Computed values

r2SCAN meta-GGA gives the MoSi₂/Si(001) interface, with segregated Cl an interfacial energy σ of 1.63 J/m2.
r2SCAN meta-GGA predicts that the PtGe/GaSb(001) interface has an interfacial energy σ of 0.40 J/m2.
r2SCAN meta-GGA predicts that the NbRh/Si(111) interface has an interfacial energy σ of -0.55 J/m2.
r2SCAN meta-GGA predicts that the WSi₂/Si(001) interface, with segregated N has an interfacial energy σ of 1.55 J/m2.
r2SCAN meta-GGA predicts that the K/ZnSe(001) interface has an interfacial energy σ of -1.86 J/m2.
r2SCAN meta-GGA predicts that the Mg₂Au/4H-SiC(0001) interface has an interfacial energy σ of 1.65 J/m2.
r2SCAN meta-GGA gives the α-FeSi₂/Si(001) interface, with segregated As an interfacial energy σ of 1.15 J/m2.
r2SCAN meta-GGA gives the Ti₅Sn₃/Si(001) interface an interfacial energy σ of 0.03 J/m2.
r2SCAN meta-GGA gives Zr2Si on Si(110) an interfacial energy σ of 0.82 J/m2.
r2SCAN meta-GGA predicts that the Zr₂Pd/AlGaN₂(0001̄) interface has an interfacial energy σ of -0.51 J/m2.
r2SCAN meta-GGA predicts that the Rh/AlGaAs₂(110) interface has an interfacial energy σ of -0.10 J/m2.
r2SCAN meta-GGA gives the Ni₂B/AlGaN₂(0001̄) interface an interfacial energy σ of 2.47 J/m2.
r2SCAN meta-GGA predicts that the PdSn/BeTe(001) interface has an interfacial energy σ of 0.90 J/m2.
r2SCAN meta-GGA predicts that WSi2 on 6H-SiC(0001) has an interfacial energy σ of 2.44 J/m2.
r2SCAN meta-GGA gives the ZrVSi/GaP(001) interface an interfacial energy σ of -0.17 J/m2.
r2SCAN meta-GGA gives the Pt/GaAs(110) interface an interfacial energy σ of -0.86 J/m2.
r2SCAN meta-GGA predicts that the Sn/InP(001) interface has an interfacial energy σ of 0.43 J/m2.
r2SCAN meta-GGA gives the Dy/AlSb(001) interface an interfacial energy σ of -2.22 J/m2.
r2SCAN meta-GGA gives the Hf₅Si₃/diamond(111) interface an interfacial energy σ of 3.49 J/m2.
r2SCAN meta-GGA predicts that the Zr₂Pd/CdSe(0001) interface has an interfacial energy σ of -0.39 J/m2.
r2SCAN meta-GGA gives V3Si on Si(001), with segregated Zr an interfacial energy σ of 0.75 J/m2.
r2SCAN meta-GGA gives the VSb₂/AlN(0001) interface an interfacial energy σ of 2.03 J/m2.
r2SCAN meta-GGA gives the VB/AlGaAs₂(001) interface an interfacial energy σ of 2.32 J/m2.
r2SCAN meta-GGA predicts that the LaGe/InP(110) interface has an interfacial energy σ of -0.37 J/m2.